Calculated properties

Q: What does DFT (r2SCAN) give for Hf5Ge4 (space group Pnma)?
A: The states at the Fermi level per eV per atom of its element (Hf 5d) is 0.54, the states at the Fermi level per eV per atom of its element (Ge 4s) is 0.008 and the states at the Fermi level per eV per atom of its element (Ge 4p) is 0.083.

Task: estimate the DFT (r2SCAN) result for Y2Rh5Zn2Ga (space group P4/mbm).
Answer: states at the Fermi level per eV per atom of its element (Y 4d) 0.39, states at the Fermi level per eV per atom of its element (Rh 4d) 0.58, states at the Fermi level per eV per atom of its element (Zn 3d) 0.016, states at the Fermi level per eV per atom of its element (Ga 4s) 0.044 and states at the Fermi level per eV per atom of its element (Ga 4p) 0.43